1. P6₃/mmc Hf₂S (0001)/R3̄c Cr₂O₃ (0001): r2SCAN+rVV10 minimum atom–atom distance between film and substrate 2.19 Å, interfacial dipole energy 2.24 eV
2. Ti₃Ni/ZrO₂: r2SCAN with HSE06 band edges (remark: a learned potential made the glass; doubtful) p-type SBH 4.22 eV